Calculated properties

Q: What does HLE17 give for Ag2CdSiS3Te (#8)?
A: The direction-averaged hole mass mh (harmonic mean) is 1.002 m0.

Q: What does r2SCAN-L give for BaNiF6 (#166)?
A: The direction-averaged hole mass mh (harmonic mean) is 4.852 m0.

Q: What does WC give for monoclinic AlNbO4 (C2/m) (-0.75% uniaxial strain along [010]) (remark: doubtful)?
A: The direction-averaged hole mass mh (harmonic mean) is 2.901 m0.

Task: estimate the EV93 result for In2Si2O7 (#11) (remark: doubtful).
Answer: direction-averaged hole mass mh (harmonic mean) 3.938 m0

Q: What does HSE06 give for Li2GeF6 (#146) (remark: doubtful)?
A: The direction-averaged hole mass mh (harmonic mean) is 7.018 m0.

Q: What does PBEsol give for Cs2PtTe2 (#71)?
A: The direction-averaged hole mass mh (harmonic mean) is 0.871 m0.

Task: estimate the r2SCAN+D3(BJ) result for C4F6 (#166) (3 GPa) (remark: doubtful).
Answer: direction-averaged hole mass mh (harmonic mean) 5.883 m0

Task: estimate the AM05 result for rock-salt SrS (#225).
Answer: direction-averaged hole mass mh (harmonic mean) 0.510 m0

Task: estimate the HLE17 result for K2TlPO4 (#44) ((001) plane strained biaxially by +1.5%, remaining dimensions unchanged) (remark: doubtful).
Answer: direction-averaged hole mass mh (harmonic mean) 1.937 m0

Q: What does r2SCAN+D3(BJ) give for ZrSnS2Se2 (P3m1)?
A: The direction-averaged hole mass mh (harmonic mean) is 0.346 m0.

Task: estimate the r2SCAN result for CaPbHgO2Cl2 (#8) (remark: doubtful).
Answer: direction-averaged hole mass mh (harmonic mean) 1.740 m0

Task: estimate the PBEsol+D3(BJ) result for SbCl5 (#194) (0.5 GPa) (remark: doubtful).
Answer: direction-averaged hole mass mh (harmonic mean) 4.149 m0

Task: estimate the PBEsol result for Ca3MgMo4O16 (#5) (+1.5% [001]/[010] shear strain).
Answer: direction-averaged hole mass mh (harmonic mean) 3.081 m0, energy relative to the unstrained structure -0.155 meV/atom and shear stress component -0.196 GPa

Q: What does r2SCAN+D3(BJ) give for La6SiC2I6 (#12) (remark: doubtful)?
A: The direction-averaged hole mass mh (harmonic mean) is 2.233 m0.

Q: What does AM05 give for Ag3AsO3 (#161)?
A: The direction-averaged hole mass mh (harmonic mean) is 1.060 m0.

Q: What does r2SCAN give for C6H14S5 (C2) (at 3 GPa)?
A: The direction-averaged hole mass mh (harmonic mean) is 1.420 m0.

Task: estimate the OFR2 result for palmierite-type K2PbMo2O8 (in the Tl2PbMo2O8 lattice).
Answer: direction-averaged hole mass mh (harmonic mean) 1.274 m0

Task: estimate the r2SCAN result for In2O3 (#12) (8 GPa).
Answer: direction-averaged hole mass mh (harmonic mean) 1.204 m0

Q: What does r2SCAN give for Rb2CaHgF6 (#225) (remark: doubtful)?
A: The direction-averaged hole mass mh (harmonic mean) is 1.671 m0.

Task: estimate the rVV10 result for CH4N2Se (#62).
Answer: direction-averaged hole mass mh (harmonic mean) 1.076 m0

Task: estimate the r2SCAN+rVV10 result for Ba2CrNbO6 (#225) (uniaxial [111] strain of -0.8%) (remark: not the ground state; doubtful).
Answer: direction-averaged hole mass mh (harmonic mean) 2.878 m0

Q: What does r2SCAN+D3(BJ) give for C5P4 (#161)?
A: The direction-averaged hole mass mh (harmonic mean) is 1.356 m0, the shear modulus (VRH average) is 4.06 GPa, the E_VRH is 10.19 GPa, the C11 is 11.28 GPa and the C12 is 6.02 GPa.

Q: What does PBEsol give for wurtzite MgTe (#186)?
A: The direction-averaged hole mass mh (harmonic mean) is 0.443 m0, the shear modulus (VRH average) is 11.13 GPa, the E_VRH is 30.30 GPa, the C11 is 52.50 GPa and the C12 is 31.01 GPa.

Task: estimate the r2SCAN result for LaAlWO6 (#149) (remark: doubtful).
Answer: direction-averaged hole mass mh (harmonic mean) 1.625 m0

Q: What does r2SCAN give for KIn3As2Se2 (#115)?
A: The direction-averaged hole mass mh (harmonic mean) is 0.573 m0.

Task: estimate the PBEsol result for FeSbSe (P21/c) (+2.4% biaxial strain in the (001) plane, other dimensions held) (remark: doubtful).
Answer: direction-averaged hole mass mh (harmonic mean) 0.894 m0

Q: What does r2SCAN give for CsSrCO3F (#187) (-3% equibiaxial strain in (11-20)) (remark: doubtful)?
A: The direction-averaged hole mass mh (harmonic mean) is 2.099 m0.

Task: estimate the PBEsol result for NaTiPO5 (#15) (remark: doubtful).
Answer: direction-averaged hole mass mh (harmonic mean) 1.354 m0

Q: What does GLLB-SC give for Ge4TeF6 (#146) (remark: doubtful)?
A: The direction-averaged hole mass mh (harmonic mean) is 0.476 m0.

Q: What does PBEsol give for KAg2BiCl6 (#148) (remark: doubtful)?
A: The direction-averaged hole mass mh (harmonic mean) is 3.268 m0.

Task: estimate the PBEsol result for CuNbO3 (#14).
Answer: direction-averaged hole mass mh (harmonic mean) 2.345 m0, shear modulus (VRH average) 51.73 GPa, E_VRH 142.3 GPa, median ħω of optical transitions 3.168 eV and Poisson's ratio from the Hill-averaged bulk and shear moduli 0.376

Task: estimate the r2SCAN result for KNaPH (#156) (uniaxial [11-20] strain of +3%).
Answer: direction-averaged hole mass mh (harmonic mean) 1.162 m0, energy relative to the unstrained structure 2.482 meV/atom and longitudinal stress in uniaxial tension (+) or compression (−) 1.160 GPa